Computed values

| Compound | Theory | Work of separation [J/m2] | Shortest film–substrate distance [angstrom] | Dipole potential step across the interface [eV] |
|---|---|---|---|---|
| tetragonal ZrO2(001)/orthorhombic BaTiO3(100) interface | r2SCAN+rVV10 | 1.52 | 1.92 | 0.492 |
| NaBr(100)/Na2HgO2(001) interface | r2SCAN+rVV10 | 0.243 | 2.33 | 0.792 |